Calculated properties

underdense amorphous InGaZnO4 of density 5.53 g/cm³, O atom (bonded to 3 Ga; 2.73 Å from the defect) at an O vacancy holding two H (charge +2; as one H on metal and a hydroxyl; the missing O was bonded to 1 In and 2 Ga; nearest metals Ga at 1.7 Å, In at 2.2 Å, Ga at 2.5 Å, Zn at 3.0 Å and Ga at 3.5 Å); r2SCAN (remark: such values missed their lab check; a learned potential made the glass); NQCC C_Q for ¹⁷O 4.86 MHz; EFG asymmetry parameter η 0.16